Simulation summary

Calculations on Y at the bcc Mo Σ9 (221)[1-10] symmetric tilt GB (Γ = 1/0.89 atoms/nm²) with r2SCAN (remark: this method missed its lab check) yield a segregation energy from a substitutional site in bulk Mo (negative if bound) (most stable site) of -2.62 eV.